| formula | space group | case | theory | γ_surf [J/m²] |
|---|---|---|---|---|
| Sc3Te2S2 | C2/m | (010) surface, 9.4 Å film | DFT (PBEsol) | 0.79 |